Computed values

Calculations on a neutral P self-interstitial in RhPO5 (space group C2/c, #15) (28-atom supercell, elemental reference states) with SevenNet-l3i5 (machine-learned potential) yield a ΔEf of -4.52 eV.
With HSE06 hybrid DFT, we obtain for Cr3NbTa3 (space group P-6m2, #187) a theoretical electronic band gap of 0.00 eV.
Calculations on the Cu9NiPt2(0001) surface (space group P-3m1, #164) (6.3-Å-thick slab) with DFT (PBEsol) yield an electronic DOS in a window of about ±0.2 eV centered on the Fermi energy of 0.557 states/eV per atom.
With HSE06 hybrid DFT, we obtain for Sc2PAs (space group R-3m, #166) an electronic DOS in a window of about ±0.4 eV centered on the Fermi energy of 0.089 states/eV per atom.
Calculations on a (010)-oriented slab of SiS2 (roughly 12 Å in thickness, outermost S sites occupied by Se) with HSE06 hybrid DFT yield an electron affinity of 3.68 eV.
Calculations on the RhMgSr2O6(100) surface (space group I4/m, #87) (5.5-Å-thick slab) with r2SCAN meta-GGA (remark: not the ground state) yield a surface formation energy of 1.30 J m⁻².
Calculations on ZnSrBaSeO6 (space group F-43m, #216) with LAK (remark: doubtful: it includes the strain energy of another functional's geometry) yield a mixing energy relative to Ba2ZnSeO6 and Sr2ZnSeO6 in the Fm-3m structure of 11.93 meV/atom.
Calculations on Mg4RbCs3P4 (space group I4mm, #107) with r2SCAN meta-GGA yield a mixing energy relative to CsMgP and RbMgP in the P4/nmm structure of 3.235 meV/atom.
With r2SCAN+rVV10, we obtain for the GaZn8Ni6(0001) surface (space group R-3, #148) (9.7-Å-thick slab) a surface formation energy of 1.69 J m⁻².
Calculations on Sn3SiSe6O2 (space group C222, #21) with MACE-MPA-0 (machine-learned potential) (remark: doubtful: the cell and its end members may not have kept one structure) yield a mixing energy relative to Sn3SiO8 and Sn3SiSe8 in the C222 structure of 100.8 meV/atom.
Calculations on a (100)-oriented slab of CuAgBaSb2 (ca. 7 Å thick, in the ordered crystal's own setting, outermost Cu sites occupied by Au) with HSE06 hybrid DFT yield an electronic DOS in a window of about ±0.2 eV centered on the Fermi energy of 0.311 states/eV per atom.
With mBEEF, we obtain for the Cd3MgSTe3(11-20) surface (space group P3m1, #156) (4.5-Å-thick slab) (remark: doubtful: it includes the strain energy of another functional's geometry) a surface formation energy of 0.16 J m⁻².